When Ge3SnSi2N8 [Pm] is calculated with DFT-PBEsol (remark: doubtful: the cell and its end members may not have kept one structure), the energy of mixing from Ge3Si3N8 and Ge3Sn3N8 in the P-6 structure is 56.59 meV/atom.